formula, space group, method, quadrupole coupling size (Cu) [MHz], highest NQR line (Cu) [MHz]
LaYPdCu, No. 38, r2SCAN meta-GGA, 25.2, 13.7